rhombohedral Si₂CGe in R3m, point defect Si_Ge[0] (site 1 of 2), supercell size: 32 atoms
functional: DFT-LDA
density of states within about 0.4 eV of the Fermi level: 0.200 states/eV per atom